Simulation summary

formula  space group  theory  cell volume per atom [A^3/atom]
Al$_2$CCl$_2$  R-3m  optB86b-vdW  17.0
NaCaErF$_6$  P3  r²SCAN  11.9
MoN2  I-42d  r²SCAN+rVV10  23.9
Ca$_2$ZnO$_2$Br$_2$  I4/mmm  r²SCAN+rVV10  18.4